crystal  symmetry  case  functional  surface oxygen vacancy formation energy [eV]
PuV2O7  #205  element: O  DFT (r2SCAN)  3.14
TiV4O12  #198  element: O  r²SCAN+U  0.26
AgMo2(PO4)3  #5  element: O  r²SCAN+U  3.33
Ca6CoCr5O24  I-4m2  element: O, u: Co 0  r²SCAN+U with 0 eV on Co  -0.15
BaTa2O6  P63/mcm  element: O  DFT (r2SCAN)  5.88
Ca2Co3O8  #166  -  r²SCAN+U  1.10
Na13Nb4O17  #2  element: O, face: (0 1 0)  DFT (r2SCAN)  3.53
CeCmO4  I41/amd  -  DFT (r2SCAN)  0.51
Mn2Ti3SnO12  #113  element: O  DFT (r2SCAN)  0.99
BaVO2(AsO4)  P21/c  -  DFT (r2SCAN)  1.49
CoVO4  #63  element: O  r²SCAN+U  0.32
ZnMo2O7  P21  -  DFT (r2SCAN)  3.81